DFT results

A surface Ru atom (bonded to H and 9 Ru, and to C of the adsorbate; 0.2 Å above the adsorbate-free surface's top heavy atom) beside the adsorbed product of the step C5H5* → C5H4* + H* (earlier: Cp is adsorbed alone) on bare Ru(0001) slab (coverage 0.99 per nm²) was studied in r²SCAN ΔSCF on r²SCAN+rVV10 geometries (remark: its lab check passed, but had no case like this; the product may have lower forms), where its Fermi-referenced Ru 3d5/2 XPS binding energy calibrated to a single measured peak equals 279.86 eV, its Ru 3d5/2 relative binding energy (substrate line set to zero) equals -0.13 eV, its Ru 3d5/2 initial-state shift vs. the substrate line equals -0.12 eV and its final-state contribution to the Ru 3d5/2 core-level shift relative to the substrate peak equals -0.01 eV.